DFT results

| formula | space group | theory | remark | result | experiment |
|---|---|---|---|---|---|
| Co₂MnNi₁₂ | No. 12 | MACE-MPA-0 (machine-learned potential) | - | formation energy 0.00 eV/atom | - |
| rhombohedral Al₄C₃ | No. 166 | DD-PBE0 | - | calculated widest gap near the Fermi level 2.079 eV; calculated gap between filled and empty levels 2.079 eV | band gap 3.0 eV (approximate value) |
| Sc2ZnGa | Fm-3m | HISS | - | density of states within about 0.2 eV of the Fermi level 0.451 states/eV per atom; mean Fermi velocity 4.953 10⁵ m/s | - |
| In₄S₇Sc₂Te | No. 6 | PET-OMAD-S (machine-learned potential) | doubtful: it includes the strain energy of another functional's geometry | energy of mixing from ScIn2Te4 and ScIn2S4 in the R-3m structure 1.237 meV/atom | - |